DFT results

1. IrGaSn$_{3}$ [C2/m]: DFT-r2SCAN states at Fermi level with spin-orbit coupling 0.32 per eV per atom
2. Hf$_{4}$Ru$_{3}$Rh [I4/mmm]: DFT-r2SCAN states at Fermi level with spin-orbit coupling 0.48 per eV per atom, cohesive energy with spin-orbit coupling 6.82 eV/atom
3. Ni$_{9}$Ga$_{2}$Te [P4/mmm]: DFT-r2SCAN states at Fermi level with spin-orbit coupling 0.63 per eV per atom
4. Y6Ir5Ga7 [P63/mcm]: DFT-r2SCAN states at Fermi level with spin-orbit coupling 0.46 per eV per atom
5. Ag$_{8}$Zn$_{2}$Sn [P2/m]: DFT-r2SCAN states at Fermi level with spin-orbit coupling 0.27 per eV per atom
6. La$_{2}$Rh$_{4}$IrSb$_{3}$ [P$\bar{4}$m2]: DFT-r2SCAN states at Fermi level with spin-orbit coupling 0.74 per eV per atom
7. K$_{3}$CeSn$_{2}$Se$_{6}$ [C2/m]: r2SCAN+rVV10 states at Fermi level with spin-orbit coupling 0.56 per eV per atom
8. MgHfPt$_{2}$ [Fm$\bar{3}$m]: DFT-r2SCAN states at Fermi level with spin-orbit coupling 0.45 per eV per atom, cohesive energy with spin-orbit coupling 5.54 eV/atom
9. MgHf$_{2}$FeIr$_{2}$Al$_{2}$ [P$\bar{4}$m2]: DFT-r2SCAN states at Fermi level with spin-orbit coupling 0.45 per eV per atom, cohesive energy with spin-orbit coupling 5.47 eV/atom
10. Rh$_{5}$Sn [C2/m]: DFT-r2SCAN states at Fermi level with spin-orbit coupling 1.25 per eV per atom
11. NiIn$_{6}$Bi$_{2}$ [P$\bar{6}$2m]: r2SCAN+rVV10 states at Fermi level with spin-orbit coupling 0.42 per eV per atom
12. BaCaAg2Sb2 [P-3m1]: r2SCAN+rVV10 states at Fermi level with spin-orbit coupling 0.014 per eV per atom
13. Pt$_{4}$B$_{3}$ [C2/c]: DFT-r2SCAN states at Fermi level with spin-orbit coupling 0.26 per eV per atom, cohesive energy with spin-orbit coupling 5.75 eV/atom
14. Ba$_{2}$Pt$_{4}$Zn$_{3}$Ga [P$\bar{4}$m2]: DFT-r2SCAN states at Fermi level with spin-orbit coupling 0.41 per eV per atom
15. ZrIr$_{6}$Al$_{5}$ [Cmmm]: DFT-r2SCAN states at Fermi level with spin-orbit coupling 0.25 per eV per atom, cohesive energy with spin-orbit coupling 6.12 eV/atom
16. La5Au2C2 [Pbam]: DFT-r2SCAN states at Fermi level with spin-orbit coupling 0.76 per eV per atom
17. La$_{2}$MgIr$_{3}$Sn$_{4}$ [P$\bar{4}$m2]: DFT-r2SCAN states at Fermi level with spin-orbit coupling 0.60 per eV per atom
18. Sc$_{3}$Ir$_{2}$In$_{4}$ [P$\bar{6}$]: DFT-r2SCAN states at Fermi level with spin-orbit coupling 0.40 per eV per atom
19. Rh$_{5}$Ir [C2/m]: DFT-r2SCAN states at Fermi level with spin-orbit coupling 1.14 per eV per atom, cohesive energy with spin-orbit coupling 5.47 eV/atom
20. Y$_{2}$ScZrSb$_{4}$ [P2/m]: r2SCAN+rVV10 states at Fermi level with spin-orbit coupling 0.30 per eV per atom
21. Cu$_{3}$Cr$_{8}$SnS$_{16}$ [R3m]: DFT-r2SCAN states at Fermi level with spin-orbit coupling 0.25 per eV per atom
22. MnNi$_{4}$Sn [C2/m]: DFT-r2SCAN states at Fermi level with spin-orbit coupling 0.51 per eV per atom
23. Ba$_{2}$CaPt$_{4}$Ga$_{3}$ [P$\bar{4}$m2]: DFT-r2SCAN states at Fermi level with spin-orbit coupling 0.53 per eV per atom
24. TaV$_{5}$Mo$_{4}$ [P4/mmm]: DFT-r2SCAN states at Fermi level with spin-orbit coupling 0.94 per eV per atom